Computed values

Task: estimate the PBEsol result for a tin atom occupying an aluminum lattice site (Sn_Al) (site 2 of 2) in ordered Al0.75In0.25 in No. 139 (1 of 24 replaced).
Answer: a-axis lattice constant 4.200 Å, lattice parameter c 8.601 Å, ⟨dNN⟩ (dopant site, 12-fold coordination) 3.072 Å and ΔV/V (per-atom volumes) 2.014 %